Crystal  Case  Theory  Remark  Thermodynamic transition level ε(-1/-2) relative to the 4H-SiC valence band maximum [eV]  Energy of the 4H-SiC CBM above the -1/-2 transition level [eV]  -1/-2 CTL referenced to the VBM of amorphous SiO2 [eV]  E_CBM(a-SiO2) − ε(-1/-2) [eV]
interstitial O near the interface of SiO2 on the polar faces of 4H-SiC  0.3 Å into the 4H-SiC from interface 1, the Si face, (0001), of 4H-SiC against SiO2, bonded to 1 C + 1 Si at charge 0, bonded to 4 Si at charge -2  HSE  one site in one model; a metastable level; its depth differs with its charge; this method missed its lab check  1.06  2.08  3.24  4.23